Simulation summary

crystal; symmetry; method; shear modulus [GPa]; Young's modulus [GPa]
K₄Sr₂₈Sn₁₁Bi₂₈; P23; r2SCAN+rVV10; 12; 33
CdAsP; I2₁2₁2₁; r2SCAN+rVV10; 25; 65
Y₅ZnSe₄; I4/m; r²SCAN; 45; 112
LiFePtO₄; Imma; r²SCAN; 55; 144
orthorhombic germanium monosulfide; Pnma; r2SCAN+D4; 24.8; 58.4
RbCu3O2; P-3m1; r2SCAN+U; 10; 25
Nd₂WO₆ (neodymium oxytungstate); C2/c; r2SCAN+U; 53; 138
LaAsTe; Pnma; r2SCAN+rVV10; 39; 97
Li2NiOsIr4; Pmm2; r²SCAN; 102; 268
ThScRu₄; F4̄3m; r²SCAN; 27; 77
Mg2Rh3Si; R-3m; r²SCAN; 68; 177
ordered Ga₀.₂Al₀.₈As; I4̄; r²SCAN; 45; 113
KC6; P6/mmm; r²SCAN; 74; 183
Ba₂LaAu₂Zn; P4/mmm; r²SCAN; 17; 45
Nb₃B₂; P4/mbm; r²SCAN; 178; 429
CuCdAl₃Sb₂Te₃; Imm2; r2SCAN+rVV10; 23; 61
L12 FePt₃; Pm3̄m; r²SCAN; 96; 255
SmWO3N; P-1; r²SCAN; 47; 125
MgFeScO₄; P4₁22; r2SCAN+U; 82; 212
Lu2Bi2Ti3O12; P21/c; r2SCAN+U; 63; 164
ScSeS; P1̄; r²SCAN; 33; 82
ZnGa₂GeP₄; I4̄2m; r²SCAN; 57; 139
MgAgP; P-43m; r²SCAN; 26; 70
K₂NiO₃; Cmcm; r2SCAN+U; 17; 46